| crystal | space group | functional | result |
|---|---|---|---|
| Ti<sub>4</sub>C<sub>3</sub>O | No. 65 | r2SCAN | unit cell dimension a 6.122 angstrom; length of lattice vector b 8.618 angstrom; lattice constant c 3.038 angstrom |
| Al<sub>8</sub>Cu<sub>2</sub>Ni<sub>2</sub>PtCo<sub>3</sub> | No. 107 | r2SCAN | average DOS within approximately ±0.4 eV of the Fermi level 0.288 states/eV per atom; spin polarization P close to the Fermi level 12.73 %; maximum local spin moment 1.131 μB; formation energy referenced to the P4mm phases of Co<sub>2</sub>NiCuAl<sub>4</sub> and Pt<sub>2</sub>NiCuAl<sub>4</sub> -22.98 meV atom⁻¹ |